Calculated properties

Calculations on a pair made of gallium on a lattice site and interstitial manganese (Ga<sub>Si</sub>–Mn<sub>i</sub>) in diamond cubic Si (charge 0, spin 2, about Cs symmetry, nucleus: Si with 4 Si at 2.33 to 2.36 Å, 4.82 Å from the atom with the most spin, mean of 2 alike) with DD-PBE0 on HSE06 geometries (remark: the isotropic part lacks core polarization) yield an isotropic ²⁹Si hyperfine coupling a of -5.17 MHz and an axial ²⁹Si hyperfine coupling b (A∥ = a + 2b) of -0.98 MHz.
With PBEsol on HSE06 geometries, we obtain for a pair made of carbon on the silicon site and a vanadium dopant on a silicon site in 4H-SiC (4H polytype, charge 0, spin 1/2, on the quasi-cubic site of Si and the quasi-cubic site of Si, about C1 symmetry, nucleus: Si with 4 C at 1.86 to 1.89 Å, 3.13 Å from the atom with the most spin) (remark: rough, as it's sensitive to the k-mesh; the isotropic part lacks core polarization) an isotropic ²⁹Si hyperfine coupling a of -32.1 MHz and an axial ²⁹Si hyperfine coupling b (A∥ = a + 2b) of -1.27 MHz.
With HSE06, we obtain for a pair made of a hafnium dopant on a silicon site and interstitial oxygen (Hf<sub>Si</sub>–O<sub>i</sub>) in beta-Si<sub>3</sub>N<sub>4</sub> [P6<sub>3</sub>/m] (charge -1, spin 1/2, about C1 symmetry, nucleus: Si with 4 N at 1.70 to 1.74 Å, 2.98 Å from the atom with the most spin) (remark: this charge is never the stable one; the isotropic part lacks core polarization) an isotropic ²⁹Si hyperfine coupling a of 16.4 MHz and an axial ²⁹Si hyperfine coupling b (A∥ = a + 2b) of -0.91 MHz.
Calculations on a pair made of a carbon dopant on an oxygen site and interstitial sodium (C<sub>O</sub>–Na<sub>i</sub>) in alpha-quartz SiO<sub>2</sub> [P3<sub>2</sub>21] (charge 0, spin 1/2, about C1 symmetry, nucleus: Si with 3 O at 1.61 to 1.62 Å and 1 C at 1.82 Å, 1.82 Å from the atom with the most spin) with r2SCAN on HSE06 geometries (remark: the isotropic part lacks core polarization) yield an isotropic ²⁹Si hyperfine coupling a of 46.8 MHz and an axial ²⁹Si hyperfine coupling b (A∥ = a + 2b) of -1.25 MHz.
Calculations on a copper dopant on a hafnium site (Cu<sub>Hf</sub>) in hafnon (HfSiO<sub>4</sub>) (charge -1, spin 1, about C2v symmetry, nucleus: Si with 4 O at 1.61 to 1.63 Å, 2.67 Å from the atom with the most spin) with r2SCAN on HSE06 geometries (remark: the isotropic part lacks core polarization) yield an isotropic ²⁹Si hyperfine coupling a of 10.4 MHz and an axial ²⁹Si hyperfine coupling b (A∥ = a + 2b) of 0.63 MHz.
Calculations on a pair made of a silicon dopant on an aluminum site and a native nitrogen interstitial (Si<sub>Al</sub>–N<sub>i</sub>) in wurtzite AlN (charge -1, spin 1/2, about C1 symmetry, nucleus: Si with 4 N at 1.71 to 1.85 Å, part of the defect and with the most spin) with r2SCAN on HSE06 geometries (remark: this charge is never the stable one; the isotropic part lacks core polarization) yield an isotropic ²⁹Si hyperfine coupling a of -337 MHz and an axial ²⁹Si hyperfine coupling b (A∥ = a + 2b) of -29.7 MHz.
Calculations on Be on B's site next to Si on B's site in h-BN [P63/mmc] (at the measured lattice, charge -1, spin 1/2, about C1 symmetry, nucleus: Si with 3 N at 1.66 to 1.70 Å, part of the defect and with the most spin) with r2SCAN on HSE06 geometries (remark: this charge is never the stable one; the isotropic part lacks core polarization) yield an isotropic ²⁹Si hyperfine coupling a of -713 MHz and an axial ²⁹Si hyperfine coupling b (A∥ = a + 2b) of -57.4 MHz.
Calculations on a pair made of a silicon dopant on a hafnium site and a tantalum dopant on a hafnium site (Si<sub>Hf</sub>–Ta<sub>Hf</sub>) in HfZrO<sub>4</sub> [Pc] (polar orthorhombic phase, Hf and Zr in alternate (001) planes, charge 0, spin 1/2, about C1 symmetry, nucleus: Si with 4 O at 1.64 to 1.69 Å, part of the defect, 4.16 Å from the atom with the most spin) with PBEsol on HSE06 geometries (remark: this charge is never the stable one; the isotropic part lacks core polarization) yield an isotropic ²⁹Si hyperfine coupling a of -0.02 MHz and an axial ²⁹Si hyperfine coupling b (A∥ = a + 2b) of -0.15 MHz.
With PBEsol on HSE06 geometries, we obtain for a pair made of an aluminum dopant on an yttrium site and a silicon dopant on an yttrium site (Al<sub>Y</sub>–Si<sub>Y</sub>) in cubic Y<sub>2</sub>O<sub>3</sub> [Ia-3] (charge 0, spin 1/2, on the Y site with 6 O at a mean 2.28 Å and the Y site with 6 O at a mean 2.28 Å, about C1 symmetry, nucleus: Si with 4 O at 1.66 to 1.69 Å, part of the defect, 3.81 Å from the atom with the most spin) (remark: this charge is never the stable one; the isotropic part lacks core polarization) an isotropic ²⁹Si hyperfine coupling a of -22.9 MHz and an axial ²⁹Si hyperfine coupling b (A∥ = a + 2b) of -0.57 MHz.
Calculations on a pair made of a carbon dopant on a nitrogen site and oxygen on the nitrogen site (C<sub>N</sub>–O<sub>N</sub>) in Si<sub>2</sub>N<sub>2</sub>O [Cmc2<sub>1</sub>] (charge +1, spin 1/2, about C1 symmetry, nucleus: Si with 1 O at 1.62 Å, 2 N at 1.71 to 1.73 Å and 1 C at 1.82 Å, 1.82 Å from the atom with the most spin) with HSE06 (remark: the isotropic part lacks core polarization) yield an isotropic ²⁹Si hyperfine coupling a of 35.3 MHz and an axial ²⁹Si hyperfine coupling b (A∥ = a + 2b) of -0.97 MHz.